Compound, Symmetry, System, Method, Remark, Result
SnPbS₂, P4/mmm, "(110) surface plane, 11.8 Å film", LDA, -, valence band maximum below the vacuum level 4.48 eV
Li₃Pb, Fm3̄m, "Li_Pb (q = 0), 32-atom cell, Pb-rich", PBE, -, ΔE_f 1.51 eV
SbAs₇, Pm, "Sb_As (q = 0) (site 5 of 7), 64-atom cell, Sb-rich", PET-OMat-S (machine-learned potential), doubtful: it includes the strain energy of another functional's geometry, ΔE_f 0.38 eV
SnSb₂Te₄, R3̄m, -, LDA, doubtful: the gap is so narrow that the bands may be crossed or inverted, calculated electronic band gap 0.04 eV